First-principles data

RPBE gives Sn segregant at the N-terminated Rh(111)/TiN(111) coincidence interface (1.00 nm² of interface per solute atom, surface cell ratio 16:13, relative rotation 13.9°, residual TiN strain -0.4% / -0.4%) (remark: not checked against measurements; an idealized interface, with no sites tried inside the TiN) a min E_seg vs. substitutional solute in bulk Rh (E_seg < 0: segregation favored) of -0.20 eV.